Simulation summary

InB3NP3 (space group Pm) | r2SCAN | formation energy: -0.02 eV/atom
MgGeIn₂Ga₂O₈ (space group Cm) | HSE06 | calculated band gap: 2.25 eV
RbBiSTe (space group R3m) | r2SCAN (remark: without LO-TO splitting) | highest zone-center phonon frequency: 206 cm-1
MgTl₂CdF₆ (space group P4/mmm), P = 6 GPa | r2SCAN | volume: 14.4 Å³/atom